Simulation summary

According to GGA-PBEsol, phosphorus at the nitrogen position (P_N) in monoclinic CaLa2SnN (P2/m, monoclinic) (1 of 6 replaced) has a substitution energy E_sub of 1.45 eV.

At the SevenNet-0 (machine-learned potential) level, mercury at the gallium position (Hg_Ga) in rhombohedral Fe3Ga2 (R-3m, rhombohedral) (1 of 14 replaced) shows a substitution energy E_sub of 1.67 eV.

According to DFT-LDA, cadmium at the copper position (Cd_Cu) (site 1 of 2) in orthorhombic Cu3BiSe4 (Pmn2_1, orthorhombic) (1 of 12 replaced) (remark: doubtful: it includes the strain energy of another functional's geometry) has a substitution energy E_sub of -0.78 eV.

At the r²SCAN+SOC level, W substituting for La in La2Cu2O5 (Pbam) (1 in 8) (remark: doubtful: it includes the strain energy of another functional's geometry) shows a substitution energy E_sub of 4.02 eV.

At the GGA-PBEsol level, sodium at the yttrium position (Na_Y) in cubic yttrium hexaboride (Pm-3m, cubic) (1 of 8 replaced) (remark: doubtful) shows a substitution energy E_sub of 1.53 eV.

At the r²SCAN+rVV10 level, Fe substituting for Ge in hexagonal-diamond Ge (P63/mmc) (1 in 48) shows a substitution energy E_sub of 2.33 eV.

At the r²SCAN level, oxygen at the nitrogen position (O_N) (site 3 of 4) in monoclinic Sc7AlN8 (P2/m, monoclinic) (1 of 16 replaced) shows a substitution energy E_sub of -3.11 eV.

According to PET-OMat-S (machine-learned potential), hafnium at the palladium position (Hf_Pd) in kotulskite (palladium monotelluride) (1 of 16 replaced) has a substitution energy E_sub of -0.72 eV.

According to r²SCAN+rVV10, cobalt at the iron position (Co_Fe) in tetragonal Fe4Pd5 (I4/mmm, tetragonal) (1 of 12 replaced) (remark: doubtful: it includes the strain energy of another functional's geometry) has a substitution energy E_sub of -0.25 eV.

At the GGA-PBEsol level, chlorine at the sulfur position (Cl_S) in rhombohedral Sc2BiS (R-3m, rhombohedral) (1 of 7 replaced) shows a substitution energy E_sub of 1.32 eV.

At the HSE level, Pb substituting for Hf (site 2 of 2) in Hf3Ta2NbC6 (P-3m1) (1 in 9) shows a substitution energy E_sub of 8.85 eV.

At the PET-OMAD-S (machine-learned potential) level, arsenic at the sulfur position (As_S) in orthorhombic Cu2GeS2Te (Imm2, orthorhombic) (1 of 10 replaced) shows a substitution energy E_sub of 1.11 eV.

According to r²SCAN, sulfur at the arsenic position (S_As) (site 2 of 2) in triclinic In7As2Sb5 (P1, triclinic) (1 of 4 replaced) (remark: doubtful) has a substitution energy E_sub of -0.07 eV.

According to SCAN, calcium at the sodium position (Ca_Na) (site 1 of 3) in monoclinic Na2ZrSe3 (C2/m, monoclinic) (1 of 12 replaced) (remark: doubtful: it includes the strain energy of another functional's geometry) has a substitution energy E_sub of -1.08 eV.

At the r²SCAN level, lutetium at the calcium position (Lu_Ca) in monoclinic CaCrF5 (C2/c, monoclinic) (1 of 4 replaced) (remark: doubtful) shows a substitution energy E_sub of -0.24 eV.

According to HSE, palladium at the nickel position (Pd_Ni) (next to 4 Co and 4 Ni) in orthorhombic Y2Co5Ni5 (Pmmm, orthorhombic) (1 of 10 replaced) (remark: doubtful: the cells may be in different spin or electronic states, so their differences needn't come from the stated change) has a substitution energy E_sub of -0.54 eV.